Simulation summary

Crystal	Case	Functional	Remark	Result
dissociation step *SiCl3CH3 → *CH3 + *SiCl3 on the (0001) facet of Ru	-	optB88-vdW//rev-vdW-DF2	the same calculation in rev-vdW-DF2 missed its lab check; further bonds break past the saddle	activation barrier from the adsorbed reactant 0.60 eV; energy of the transition state relative to the gas-phase reactant -0.12 eV
formation of cyclo[CCHCH(O)CHCHCH]* and H* from cyclo[CH(O)CHCHCHCHCH]* on the Mo(321) facet	-	rev-vdW-DF2	this method missed its lab check	activation barrier from the adsorbed reactant 1.12 eV
reaction tmeda* → CH3N(CH2)CH2CH2N(CH3)CH3* + H* on Ni/Si-terminated NiSi(111)	tmeda: tetramethylethylenediamine	rev-vdW-DF2	this method missed its lab check	activation barrier from the adsorbed reactant 1.48 eV; energy of the transition state relative to the gas-phase reactant -0.25 eV
elementary step TiF3* → TiF2* + F* over the silicon-terminated (021) facet of C49-phase TiSi2 (axis convention a < c < b)	-	rev-vdW-DF2	this method missed its lab check; the surface itself rearranges	activation barrier from the adsorbed reactant 0.73 eV
the reaction Al(CH3)Br* → Al(CH3)* + Br* on Al/Sc-terminated Al3Sc(111)	-	rev-vdW-DF2	this method missed its lab check	activation barrier from the adsorbed reactant 0.16 eV
N(CH3)3 loss from AlH3(N(CH3)3)* to give AlH3* + N(CH3)3* on copper (111)	-	r2SCAN+rVV10//rev-vdW-DF2	the same calculation in rev-vdW-DF2 missed its lab check; it probably has a faster way to split	activation barrier from the adsorbed reactant 0.79 eV; energy of the transition state relative to the gas-phase reactant -1.21 eV
the reaction Ti(N(CH3)2)(Cp)* → Ti(N(CH3)2)* + (Cp)* on Al-terminated γ-TiAl(110)	-	r2SCAN+rVV10//rev-vdW-DF2	the same calculation in rev-vdW-DF2 missed its lab check; the energy of spin polarization is rev-vdW-DF2's; the slab's lower magnetic state isn't used	activation barrier from the adsorbed reactant 2.35 eV
the reaction Zr(N(CH3)2)2* → Zr(N(CH3)2)* + N(CH3)2* on Si-terminated ZrSi2(021) (axes c < a < b)	-	RPBE//rev-vdW-DF2	-	activation barrier from the adsorbed reactant 0.71 eV
surface decomposition of SiHCl* to SiCl* + H* on the Si termination of TaSi2(10-12)	-	optB88-vdW//rev-vdW-DF2	the same calculation in rev-vdW-DF2 missed its lab check	activation barrier from the adsorbed reactant 0.03 eV
surface decomposition of CH3CH(CH2)CH3* to CH3C(CH2)CH3* + H* on the Al termination of Al3Ta(110)	-	optB88-vdW//rev-vdW-DF2	the same calculation in rev-vdW-DF2 missed its lab check	activation barrier from the adsorbed reactant 0.94 eV
the reaction CH2CHO* → CH2CO* + H* on Ir(111)	-	RPBE//rev-vdW-DF2	-	activation barrier from the adsorbed reactant 0.21 eV
reaction Cu(acac)2* → Cu(CH3C(O)CHC(CH2)O)(acac)* + H* on Al-terminated θ-CuAl2(001) precovered with 21.9 Cu per nm²	1.83 nm² cell, acac: acetylacetonate	rev-vdW-DF2	this method missed its lab check on clean surfaces' barriers; the surface itself rearranges; the layer rearranges into a lower form than its reference; an adsorbed state may be short-lived; it may split as it lands; counts from the reactant's rearranged layer; the top may be too high, as its layer is in a higher form than the reactant's; the layer is metastable	activation barrier from the adsorbed reactant 0.96 eV
reaction Pt(acac)* → Pt* + acac* on Pt(111)	acac: acetylacetonate	optB88-vdW//rev-vdW-DF2	the same calculation in rev-vdW-DF2 missed its lab check	activation barrier from the adsorbed reactant 0.85 eV
Hf(NH)I2* dissociation into HfI2* and NH* on the Hf/N-terminated HfN(100) surface	-	RPBE//rev-vdW-DF2	the program warned about an electronic state	activation barrier from the adsorbed reactant 2.19 eV
the reaction SiH2I2* → SiHI2* + H* on Co/Si-terminated CoSi(100)	-	optB88-vdW//rev-vdW-DF2	the same calculation in rev-vdW-DF2 missed its lab check; an adsorbate has partly split; it probably has a faster way to split; an earlier saddle may be higher	activation barrier from the adsorbed reactant 0.56 eV
surface dissociation step Rh(CH2CHCH2)* + * → Rh(CH2CHCH)* + H* on Al/Rh-terminated RhAl(110)	-	optB88-vdW//rev-vdW-DF2	the same calculation in rev-vdW-DF2 missed its lab check	activation barrier from the adsorbed reactant 0.87 eV
the reaction AlCpCl* → AlCl* + (Cp)* on Al/Ni-terminated NiAl(110)	-	RPBE//rev-vdW-DF2	-	activation barrier from the adsorbed reactant 0.75 eV
the reaction Al(CH3CH(CH2)CH3)3Br* → Al(CH3CH(CH2)CH3)3* + Br* on Al-terminated Al3Ti(110)	-	r2SCAN+rVV10//rev-vdW-DF2	the same calculation in rev-vdW-DF2 missed its lab check	activation barrier from the adsorbed reactant 0.56 eV
H2O_ads → OH_ads + H_ads step on the Ru/Si-terminated surface of CsCl-type RuSi(110)	-	RPBE//rev-vdW-DF2	-	activation barrier from the adsorbed reactant 0.90 eV; energy of the transition state relative to the gas-phase reactant 0.84 eV
surface dissociation step AlF2I* + * → AlFI* + F* on Al/Ir-terminated IrAl(110)	-	rev-vdW-DF2	this method missed its lab check; a pose with a barely broken bond is lower	activation barrier from the adsorbed reactant 1.12 eV
the reaction SiH* → H* + Si* on Si-terminated PtSi(011) (axes b < a < c)	-	optB88-vdW//rev-vdW-DF2	the same calculation in rev-vdW-DF2 missed its lab check	activation barrier from the adsorbed reactant 0.46 eV
reaction Al(N(CH3)2)2(EtCp)* → Al(N(CH3)2)2* + (EtCp)* on Al-terminated RuAl(100)	-	rev-vdW-DF2	this method missed its lab check	activation barrier from the adsorbed reactant 0.52 eV; energy of the transition state relative to the gas-phase reactant -2.76 eV
the reaction SiBr2I* → SiBr2* + I* on Si-terminated NbSi2(10-12)	-	RPBE//rev-vdW-DF2	-	activation barrier from the adsorbed reactant 0.09 eV
the reaction CH2CNCH2* → CH2NC* + CH2* on Si-terminated CoSi2(111)	-	RPBE//rev-vdW-DF2	-	activation barrier from the adsorbed reactant 0.63 eV